First-principles data

With HSE06-D3(BJ)//r²SCAN+rVV10, we obtain for the reaction Sb(CH3)3(g) → Sb(CH3)2* + CH3* (dissociative adsorption; Sb(CH3)2 goes to the P atom and CH3 to the Ga atom) at the two atoms of one dimer (bare Ga and bare P) on clean GaP(001)-(2×4), heterodimer-terminated (2.36 nm² cell) (remark: not checked against measurements) a reactant Ead (negative for exothermic adsorption) of -1.12 eV and a product energy relative to the isolated reactants of -1.47 eV.